Calculated properties

## La₆InSe₈ (space group Fm3̄m)
DFT (PBEsol) results
lowest optical phonon at the zone centre (negative if imaginary): 48.98 cm⁻¹

## BaZnSi (space group P63/mmc)
DFT (PBEsol) results
density of states within about 0.2 eV of the Fermi level: 0.346 states/eV per atom
shear modulus (Hill average): 33.25 GPa
Young's modulus (Hill average): 81.36 GPa
elastic constant C11: 101.5 GPa
elastic constant C12: 26.18 GPa
elastic constant C13: 27.97 GPa

## Ti₄RuAu (space group P4/mmm)
PET-OMat-S (machine-learned potential) results
remark: without LO-TO splitting
highest zone-center phonon: 319 cm-1

## CrNi6Al (space group P4/mmm)
MACE-MPA-0 (machine-learned potential) results
bulk modulus: 184 GPa

## As₂S₃ (space group P1̄), -1% biaxial strain in the (001) plane
rev-vdW-DF2 results
hole mass (harmonic mean over directions): 1.260 m_e
energy relative to the unstrained cell: 0.979 meV/atom
mean in-plane stress, positive in tension: -0.593 GPa

## PtPdSi₂ (space group P2₁/m), -3% biaxial strain in the (100) plane, other dimensions held
DFT (PBEsol) results
density of states within about 0.2 eV of the Fermi level: 0.234 states/eV per atom
energy relative to the unstrained cell: 38.50 meV/atom
mean in-plane stress, positive in tension: -15.02 GPa

## Ga2SeS (space group P21/m)
DFT-LDA results
hole mass (harmonic mean over directions): 0.272 m_e

## Ga₄B₃As₇ (space group R3m), -1% biaxial strain in the (0001) plane
PET-OMAD-S+D3(BJ) (machine-learned potential) results
energy relative to the unstrained cell: 2.037 meV/atom
mean in-plane stress, positive in tension: -1.834 GPa

## Ru₄CoPtAl₆ (space group P4/mmm), +0.5% biaxial strain in the (001) plane
AM05 results
density of states within about 0.4 eV of the Fermi level: 0.623 states/eV per atom

## Pb₂ZrO₂Se₂ (space group I4/mmm), +2% uniaxial strain along [110]
r²SCAN+SOC results
electron effective mass: 0.33 m_e

## Fe₅Si (space group P3̄m1), +1% biaxial strain in the (0001) plane
v2-sregTM results
magnetic moment: 1.63 μB/atom

## CeLuK2F8 (space group P4/mmm)
HSE06 hybrid DFT results
magnetic moment: 0.08 μB/atom

## rock-salt HfN
DFT (PBEsol) results
bulk modulus: 294 GPa
expt.: bulk modulus = 306 GPa (rock salt, from single-crystal elastic constants)

## ScTi₂AlO₆ (space group R3), on the lattice of ScTi2VO6
r2SCAN meta-GGA results
density of states within about 0.2 eV of the Fermi level: 0.449 states/eV per atom
spin polarisation near the Fermi level: 100 %
largest spin moment on one atom: 0.888 μB

## NiCuSn₂ (space group P2₁/m)
DFT (PBEsol) results
remark: without LO-TO splitting
highest zone-center phonon: 216 cm-1

## MnFeHfSi₂ (space group I4̄m2)
DFT-LDA results
formation energy: -0.64 eV/atom

## Cd₈Al (space group I4/mmm)
DFT (PBEsol) results
volume: 20.6 Å³/atom

## Be₃Cd₃SeTe₅ (space group P3m1)
r2SCAN meta-GGA results
hole mass (harmonic mean over directions): 0.388 m_e
shear modulus (Hill average): 21.31 GPa
Young's modulus (Hill average): 55.81 GPa
elastic constant C11: 74.39 GPa
elastic constant C12: 32.12 GPa

## MgTiO₃ (space group Cmcm)
DFT-LDA results
theoretical band gap: 1.90 eV
expt.: MgTiO3 (geikielite, R-3): band gap = 3.7 eV

## NiCu (space group Pm3̄m), on the lattice of IrCu
HSEsol results
density of states within about 0.2 eV of the Fermi level: 0.637 states/eV per atom
spin polarisation near the Fermi level: -62.17 %
largest spin moment on one atom: 0.927 μB

## BeCo₂Si (space group P4/mmm)
DFT (PBEsol) results
volume: 9.3 Å³/atom

## Nb₂CrMo (space group P4/mmm)
DFT (PBEsol) results
density of states within about 0.2 eV of the Fermi level: 0.735 states/eV per atom
mean Fermi velocity: 6.312 10⁵ m/s

## Ti₃SnO₈ (space group P2), +1.5% uniaxial strain along [100], other dimensions held
GFN1-xTB (tight binding) results
hole mass (harmonic mean over directions): 1.228 m_e
energy relative to the unstrained cell: 1.573 meV/atom
uniaxial stress, positive in tension: 3.637 GPa

## C₄H₅N₃O₂ (space group P1), at 4.5 GPa
HSE06+D3(BJ) results
lowest optical phonon at the zone centre (negative if imaginary): 110.5 cm⁻¹